Calculated properties

At the PET-OMat-S (machine-learned potential) level, MoCo3GeSi3 [R3, rhombohedral] shows an elastic constant C44 of 82.37 GPa.